Q: What does ωB97X-D3(BJ) give for an intermediate structure of the gas-phase reaction MoOF4 + Si(OSiH3)3 ⟶ MoF4 + Si(O)(OSiH3)3 (doublet, with both the old and the new bonds; second reactant: a molecular model of an E′ centre, which is a threefold Si with an unpaired electron; surface modeled: silica)?
A: The d(Mo–O) for the bond broken by the reaction is 1.78 Å, the Mo-O Mayer bond order (bond broken by the reaction) is 1.13, the Si–O distance (bond formed in the reaction) is 1.70 Å and the Si-O Mayer bond order (bond formed by the reaction) is 0.90.

Q: What does ωB97X-V give for the transition state of the gas-phase reaction MoO2(acac)2 + cyclo[NHSiH2NHSiH2] → MoO2(NHSiH2NHSiH2OC(CH3)(CHC(O)(CH3)))(acac) (singlet path; second reactant: a molecular model of a silazane ring of two Si; surface modeled: silicon nitride; acac: acetylacetonate) (remark: another of the model's groups binds in the highest saddle, which may lie too low)?
A: The Mo-O distance (breaking bond) is 2.06 Å, the breaking-bond Mo-O MBO is 0.69, the Si-N distance (breaking bond) is 1.97 Å, the breaking-bond Si-N MBO is 0.69, the incipient Mo–N bond distance is 2.07 Å and the MBO of the forming Mo–N bond is 0.76.

Task: estimate the ωB97X-D3(BJ) result for the product complex of the gas-phase ligand exchange MoO2(acac)2 + Zn(C2H5)2 → MoO2(C2H5)(acac) + Zn(C2H5)(acac) (singlet; acac: acetylacetonate).
Answer: d(Mo–O) for the bond broken by the reaction 2.53 Å, Mo-O Mayer bond order (bond broken by the reaction) 0.16, d(Zn–C) for the bond broken by the reaction 4.11 Å, Zn-C Mayer bond order (bond broken by the reaction) 0.00, Mo–C distance (bond formed in the reaction) 2.14 Å and Mo-C Mayer bond order (bond formed by the reaction) 1.08

Task: estimate the ωB97X-D3(BJ) result for the gas-phase protolysis MoH2Cp2 + H2O2 → MoH(OOH)Cp2 + H2.
Answer: new Mo–O bond length in the first product 2.01 Å, Mo-O Mayer BO (bond formed, product 1) 0.83, Hirshfeld atomic charge of molybdenum in product 1 0.47 e, second-product H–H separation for the newly formed bond 0.76 Å and Mayer bond order of the new H-H bond in the second product 1.00